Computed values

Compound & Space group & Theory & Remark & Total magnetic moment per atom [μ_B/atom] \\
\hline
Ca2SnO4 & #62 & r2SCAN & - & 0.00 \\
Rb3La2AuS4 & P2/m & r2SCAN & - & 0.00 \\
theta-Al2O3 & - & HSE06 & - & 0.00 \\
NiAl2Se & #166 & r2SCAN & - & 0.00 \\
Sn3O2F2 & #36 & r2SCAN & - & 0.00 \\
Mg4Ta6Mo6Ga2C9 & #12 & r2SCAN & - & 0.00 \\
Hf2TiOs2Au2 & #139 & r2SCAN & - & 0.00 \\
Be2PCl & #122 & r2SCAN & - & 0.00 \\
K2Mg2AsP & #53 & HSE06 & - & 0.00 \\
UTa3 & #225 & r²SCAN+rVV10 & - & 0.00 \\
CsRbMn2Zn2As4 & C222 & r2SCAN & - & 0.80 \\
GdIn15Te8Se16 & #8 & r²SCAN+rVV10 & the magnetic order is undecided & 0.17 \\
GeAs2Te4 & #166 & HSE06+D3 & - & 0.00 \\
RbGdSi(CN2)4 & I-4 & r²SCAN+rVV10 & the magnetic order is undecided & 0.47 \\
YBiSc2(BO3)4 & #148 & r2SCAN & - & 0.00 \\
Fe-microcline (KFeSi3O8) & - & r²SCANh & - & 0.00 \\
La7PmBi7IO32 & P1 & PBEsol & 4f moments left out & 0.00 \\
MgNiGeO4 & #74 & r²SCAN+U & - & 0.00 \\
Pd4Al3Ge & #229 & r2SCAN & - & 0.00 \\
Sr3VO4(AsO4) & #146 & r2SCAN & - & 0.00 \\
VO2(OH) & #14 & r²SCAN+U+rVV10 & - & 0.00 \\
PbO & Cmcm & r²SCAN+rVV10 & - & 0.00 \\
Ba3O2(O2) & #194 & r2SCAN & - & 0.00 \\
MgHfO3 & #148 & HSE06 & - & 0.00 \\
Ba6Pd5 & R-3 & r2SCAN & - & 0.00 \\
Ca4TiN4 & #215 & HSEsol & - & 0.00 \\
double perovskite Ca2FeTaO6 & - & r²SCAN+U & - & 0.00 \\
TiSiTe & #130 & r²SCAN+D4 & - & 0.00 \\
MgTi4VC4N2 & P-3m1 & r2SCAN & - & 0.01 \\
GeSi7C8 & #216 & r2SCAN & - & 0.00 \\
IrPd4Pt19Cu8 & #65 & r2SCAN & - & 0.00 \\
Ra2PO2N2H & #19 & r²SCAN+D4 & - & 0.00 \\